- monoclinic (P21/c) HfO2 with Nb on 6.25% of the cation sites and N on 3.12% of the anion sites, stress-free, one quasi-random Hf30Nb2O62N2 cell: HSE06 on r²SCAN+rVV10 geometries (remark: not checked against measurements) highest filled level relative to the polar Pca21 phase's (aligned at the anions) -0.08 eV, lowest empty level relative to the polar Pca21 phase's (aligned at the anions) -0.12 eV
- (101̄0) face of beta-Si₃N₄, initially pristine, after chlorine adsorption to a coverage of 9.1 atoms per nm², 1.32 nm² cell: r²SCAN+rVV10 (remark: a rebuilt layer, which a real surface needn't reach) number of broken back bonds in the cell 3
- aqueous cleavage of the Si-O bond of Si(OH)-O at a corner of the prism Si6O9, on the edge between its two triangles, whose other corners bear H (a cluster model of SiO2) by water, 3 further explicit waters, in pure water, associative path: LC-ωPBE-D3(BJ)/SMD//B3LYP-D4 (remark: this method missed its lab check; the change with temperature is unreliable) log10 of the Eyring rate per bond in s⁻¹ (80 °C, in pure water) -2.7, log10 of the Eyring rate per bond in s⁻¹ (160 °C, in pure water) -1.5
- (110)-oriented AlCu surface in C2/m, No. 12, outer planes as cut: Cu/Cu/Cu/Al at depths of 0.0/0.4/0.8/1.0 Å, axes: 12.1 × 4.1 × 6.9 Å: optB88-vdW//rev-vdW-DF2 (remark: not checked against measurements) surface energy (at mid-range chemical potentials) 1.8 J/m2
- am-Al₂O₃ with a surface OH concentration of 7.2 per nm², surface Al atom (bonded to 5 O, and to O of the adsorbate; 1.9 Å below the adsorbate-free surface's top heavy atom) beside intact adsorbed SiMe3(OMe), coverage 0.90 per nm²: HSE06 ΔSCF on r²SCAN+rVV10 geometries (remark: its lab check passed, but had no case like this; one small patch, and a learned potential made the glass; the surface is metastable, as it has a lower form; its calibration, in a metal, may not carry over) core-level Al 2p3/2 binding energy (from the vacuum level of the adsorbate-free surface, calibrated to one measured line) 79.91 eV
- Ga₂O₃ (amorphous), O atom (bonded to 3 Ga at 1.86 to 2.09 Å), defect-free, quenched sample 3: HSE06 on r²SCAN geometries (remark: such values missed their lab check; a learned potential made the glass) quadrupole coupling C_Q of ¹⁷O 6.48 MHz
- the aqueous equilibrium [Pt(H2O)4]²⁺ + C6H4N3⁻ ⇌ [Pt(C6H5N3)(OH)(H2O)2]⁺ + H2O, ligand, in any protonation state: benzotriazole: ωB97M-V/SMD//B3LYP-D4 with no outer waters (remark: this method missed its lab check; the method's mean absolute error on like measurements is 8.1 log units) log10 of the binding constant at 25 °C 24.4, standard Gibbs energy of reaction at 25 °C -139.1 kJ/mol
- SnZnLa in P6₃/mmc, No. 194, r2SCAN structure: DFT (PBEsol) ballistic conductance per area (across the (0001) plane) 0.0794 ×10¹⁵ S/m², ballistic conductance per area (across the (10-10) plane) 0.122 ×10¹⁵ S/m², ballistic conductance per area (across the (11-20) plane) 0.123 ×10¹⁵ S/m², ballistic conductance per area (across the (10-11) plane) 0.121 ×10¹⁵ S/m²
- In-Ga-Zn oxide (amorphous, 3:1:2 metal atomic ratio), Ga atom (bonded to 4 O at 1.84 to 1.87 Å), defect-free, quenched sample 6: HSE06 on r²SCAN geometries (remark: such values missed their lab check; a learned potential made the glass) quadrupole coupling C_Q of ⁷¹Ga 9.0 MHz
- AlMe3 adsorbed on bare TiN(100), coverage 0.86 per nm², intact: r²SCAN+rVV10 (remark: this method missed its lab check) adsorption energy (against half a free Al2Me6 molecule) -1.59 eV
- substitutional iodine impurity on a host site 2.2 Å below the stepped (211) face of rhodium: r²SCAN+rVV10 on rescaled rev-vdW-DF2 geometries (remark: the same calculation in rev-vdW-DF2 missed its lab check on pure metals; the slab may have a lower magnetic state; metastable, as a structure with a displaced host atom lies over 1 eV lower) substitution energy (I taken from gaseous HI minus ½ H2, Rh returned to solid Rh) 2.19 eV, segregation energy (from the like site 4.5 Å deep, negative if this site is favored) -0.42 eV
- In-Ga-Zn oxide (amorphous, 1:4:1 metal atomic ratio), Ga atom (bonded to 4 O; 2.80 Å from the defect) at interstitial H (charge -1; as a hydroxyl; nearest metals Ga at 2.4 Å, Zn at 2.5 Å, Zn at 2.5 Å, Ga at 2.8 Å and In at 3.0 Å): LAK on r²SCAN geometries (remark: such values missed their lab check; a learned potential made the glass; it may ionize in a larger cell; metals trap two of the electrons, and in HSE06 such forms are almost never as stable as charge +1) quadrupole coupling C_Q of ⁷¹Ga 19.1 MHz